{"compound": "the reaction SiF3* → SiF2* + F* on Rh(100)", "method": "rev-vdW-DF2", "remark": "this method missed its lab check", "activation barrier from the adsorbed reactant [eV]": 1.13}